Computed values

DFT (r2SCAN) run on VCr2Ga [Ama2] finished: rms displacement u_rms of Ga along [100] at T = 298 K = 0.070 angstrom, rms displacement of Ga along the b axis at 298 K = 0.071 angstrom, rms displacement of Ga along c at 298 K = 0.068 angstrom
DFT (r2SCAN) run on F1 P1 Sr1 Zn1 [P4/nmm] finished: rms displacement of Sr along c at 298 K = 0.094 angstrom, r.m.s. amplitude of thermal vibration of Sr transverse to the c-axis at T = 298 K = 0.089 angstrom, rms displacement of Zn along c at 298 K = 0.107 angstrom, r.m.s. amplitude of thermal vibration of Zn transverse to the c-axis at T = 298 K = 0.096 angstrom, rms displacement of P along c at 298 K = 0.090 angstrom, r.m.s. amplitude of thermal vibration of P transverse to the c-axis at T = 298 K = 0.086 angstrom
DFT (r2SCAN) run on ScGa2AlO6 [C2/c] finished: rms displacement u_rms of Al along [100] at T = 298 K = 0.069 angstrom, rms displacement of Al along the b axis at 298 K = 0.066 angstrom, rms displacement of Al along c at 298 K = 0.057 angstrom, rms displacement u_rms of O along [100] at T = 298 K = 0.075 angstrom, rms displacement of O along the b axis at 298 K = 0.072 angstrom, rms displacement of O along c at 298 K = 0.067 angstrom
r2SCAN+U run on InCrTeO6 [P-31c] finished: rms displacement of In along c at 298 K = 0.059 angstrom, r.m.s. amplitude of thermal vibration of In transverse to the c-axis at T = 298 K = 0.062 angstrom, rms displacement of Cr along c at 298 K = 0.065 angstrom, r.m.s. amplitude of thermal vibration of Cr transverse to the c-axis at T = 298 K = 0.052 angstrom, rms displacement of Te along c at 298 K = 0.056 angstrom, r.m.s. amplitude of thermal vibration of Te transverse to the c-axis at T = 298 K = 0.048 angstrom
r2SCAN+rVV10 run on Ba2 Se4 Si1 [P2_1/m] finished: rms displacement u_rms of Se along [100] at T = 298 K = 0.123 angstrom, rms displacement of Se along the b axis at 298 K = 0.131 angstrom, rms displacement of Se along c at 298 K = 0.114 angstrom
DFT (r2SCAN) run on Li2BeH4 [P21/c] finished: rms displacement u_rms of Li along [100] at T = 298 K = 0.179 angstrom, rms displacement of Li along the b axis at 298 K = 0.164 angstrom, rms displacement of Li along c at 298 K = 0.167 angstrom, rms displacement u_rms of Be along [100] at T = 298 K = 0.119 angstrom, rms displacement of Be along the b axis at 298 K = 0.115 angstrom, rms displacement of Be along c at 298 K = 0.120 angstrom
r2SCAN+rVV10 run on Ba1 Mg1 Te2 [Pnma] finished: rms displacement u_rms of Ba along [100] at T = 298 K = 0.125 angstrom, rms displacement of Ba along the b axis at 298 K = 0.107 angstrom, rms displacement of Ba along c at 298 K = 0.126 angstrom, rms displacement u_rms of Mg along [100] at T = 298 K = 0.185 angstrom, rms displacement of Mg along the b axis at 298 K = 0.123 angstrom, rms displacement of Mg along c at 298 K = 0.166 angstrom
DFT (r2SCAN) run on Al1 Cu2 Ga1 S4 [I-4] finished: rms displacement of Cu along c at 298 K = 0.118 angstrom, r.m.s. amplitude of thermal vibration of Cu transverse to the c-axis at T = 298 K = 0.118 angstrom, rms displacement of Ga along c at 298 K = 0.088 angstrom, r.m.s. amplitude of thermal vibration of Ga transverse to the c-axis at T = 298 K = 0.090 angstrom, rms displacement of Al along c at 298 K = 0.086 angstrom, r.m.s. amplitude of thermal vibration of Al transverse to the c-axis at T = 298 K = 0.089 angstrom